Q: What does r2SCAN+rVV10 give for a hydrogen atom occupying an antimony lattice site (H_Sb) in AlSb in F-43m, cubic?
A: The nearest-neighbour distance dNN of H (neighbour: Al), charge -2 is 1.68 Å and the H dopant offset from the lattice site at q = -2 is 1.34 Å.